DFT results

Calculations on the reaction SiH2I2* → SiH2I* + I* on Si-terminated tetragonal MoSi2(112) precovered with 8.1 Cl per nm² (1.24 nm² cell) with RPBE//rev-vdW-DF2 (remark: not checked against measurements; the surface itself rearranges; the layer rearranges into a higher form than its reference, and a lower one may exist; the layer rearranges into a lower form than its reference; the layer has a lower arrangement that the search missed; may include a further rebuilding of the surface) yield an energy change of the surface reaction, each species adsorbed on its own of 2.30 eV.